Simulation summary

DFT (r2SCAN) gives BaCuS2 [P4/nmm] a barium 5d density of states at the Fermi energy per eV per barium atom of 0.044, a copper 3d density of states at the Fermi energy per eV per copper atom of 0.52 and a sulfur 3p density of states at the Fermi energy per eV per sulfur atom of 0.52.

DFT (r2SCAN) predicts that HfTi2Ni2Pd2As4 [Pm, monoclinic] has a hafnium 5d density of states at the Fermi energy per eV per hafnium atom of 0.16, a titanium 3d density of states at the Fermi energy per eV per titanium atom of 0.37, a nickel 3d density of states at the Fermi energy per eV per nickel atom of 0.16, a palladium 4d density of states at the Fermi energy per eV per palladium atom of 0.059, an arsenic 4s density of states at the Fermi energy per eV per arsenic atom of 0.003 and an arsenic 4p density of states at the Fermi energy per eV per arsenic atom of 0.065.

DFT (r2SCAN) predicts that MgHfIr2 [Fm-3m, cubic] has a hafnium 5d density of states at the Fermi energy per eV per hafnium atom of 0.035 and an iridium 5d density of states at the Fermi energy per eV per iridium atom of 0.049.

DFT (r2SCAN) predicts that BaNi12P6 [R-3m, rhombohedral] has a barium 5d density of states at the Fermi energy per eV per barium atom of 0.54, a nickel 3d density of states at the Fermi energy per eV per nickel atom of 0.68 and a phosphorus 3p density of states at the Fermi energy per eV per phosphorus atom of 0.43.

DFT (r2SCAN) predicts that PdPt2AuO6 [Cmmm, orthorhombic] has a palladium 4d density of states at the Fermi energy per eV per palladium atom of 0.30, a platinum 5d density of states at the Fermi energy per eV per platinum atom of 0.072, a gold 5d density of states at the Fermi energy per eV per gold atom of 0.33 and an oxygen 2p density of states at the Fermi energy per eV per oxygen atom of 0.067.

DFT (r2SCAN) gives NbRhPtCu [I-4m2, tetragonal] a niobium 4d density of states at the Fermi energy per eV per niobium atom of 0.63, a rhodium 4d density of states at the Fermi energy per eV per rhodium atom of 0.35, a platinum 5d density of states at the Fermi energy per eV per platinum atom of 0.19 and a copper 3d density of states at the Fermi energy per eV per copper atom of 0.12.

DFT (r2SCAN) gives Sc2Mg2CuAu2Zn [P-4m2, tetragonal] a scandium 3d density of states at the Fermi energy per eV per scandium atom of 1.16, a copper 3d density of states at the Fermi energy per eV per copper atom of 0.11, a gold 5d density of states at the Fermi energy per eV per gold atom of 0.077 and a zinc 3d density of states at the Fermi energy per eV per zinc atom of 0.011.

DFT (r2SCAN) predicts that TmPdGa2 [Cmcm] has a thulium 5d density of states at the Fermi energy per eV per thulium atom of 0.60, a palladium 4d density of states at the Fermi energy per eV per palladium atom of 0.16, a gallium 4s density of states at the Fermi energy per eV per gallium atom of 0.027 and a gallium 4p density of states at the Fermi energy per eV per gallium atom of 0.26.

DFT (r2SCAN) gives Y2ScZnN [P4/mmm, tetragonal] an yttrium 4d density of states at the Fermi energy per eV per yttrium atom of 1.11, a scandium 3d density of states at the Fermi energy per eV per scandium atom of 0.97, a zinc 3d density of states at the Fermi energy per eV per zinc atom of 0.016 and a nitrogen 2p density of states at the Fermi energy per eV per nitrogen atom of 0.025.

DFT (r2SCAN) gives EuMgPb [Pnma] a europium 5d density of states at the Fermi energy per eV per europium atom of 0.27, a europium 4f density of states at the Fermi energy per eV per europium atom of 0.34, a lead 6s density of states at the Fermi energy per eV per lead atom of 0.007 and a lead 6p density of states at the Fermi energy per eV per lead atom of 0.15.

DFT (r2SCAN) predicts that V8Al4CN3 [P-3m1, trigonal] has a vanadium 3d density of states at the Fermi energy per eV per vanadium atom of 1.00, an aluminum 3p density of states at the Fermi energy per eV per aluminum atom of 0.082, a carbon 2p density of states at the Fermi energy per eV per carbon atom of 0.047 and a nitrogen 2p density of states at the Fermi energy per eV per nitrogen atom of 0.077.

DFT (r2SCAN) gives CaIn5 [Immm, orthorhombic] a calcium 3d density of states at the Fermi energy per eV per calcium atom of 0.38, an indium 5s density of states at the Fermi energy per eV per indium atom of 0.084 and an indium 5p density of states at the Fermi energy per eV per indium atom of 0.33.

DFT (r2SCAN) gives Ti4MoRh3 [I4/mmm, tetragonal] a titanium 3d density of states at the Fermi energy per eV per titanium atom of 0.58, a molybdenum 4d density of states at the Fermi energy per eV per molybdenum atom of 0.22 and a rhodium 4d density of states at the Fermi energy per eV per rhodium atom of 0.43.

r²SCAN+rVV10 gives BaSnBi [Immm, orthorhombic] a barium 5d density of states at the Fermi energy per eV per barium atom of 0.36, a tin 5s density of states at the Fermi energy per eV per tin atom of 0.068, a tin 5p density of states at the Fermi energy per eV per tin atom of 0.38, a bismuth 6s density of states at the Fermi energy per eV per bismuth atom of 0.031 and a bismuth 6p density of states at the Fermi energy per eV per bismuth atom of 0.32.

DFT (r2SCAN) gives Sr2IrPt3Sn4 [P-4m2] a strontium 4d density of states at the Fermi energy per eV per strontium atom of 0.39, an iridium 5d density of states at the Fermi energy per eV per iridium atom of 1.08, a platinum 5d density of states at the Fermi energy per eV per platinum atom of 0.32, a tin 5s density of states at the Fermi energy per eV per tin atom of 0.036 and a tin 5p density of states at the Fermi energy per eV per tin atom of 0.39.

DFT (r2SCAN) predicts that SrPd3As2 [C2/m, monoclinic] has a strontium 4d density of states at the Fermi energy per eV per strontium atom of 0.24, a palladium 4d density of states at the Fermi energy per eV per palladium atom of 0.36, an arsenic 4s density of states at the Fermi energy per eV per arsenic atom of 0.034 and an arsenic 4p density of states at the Fermi energy per eV per arsenic atom of 0.52.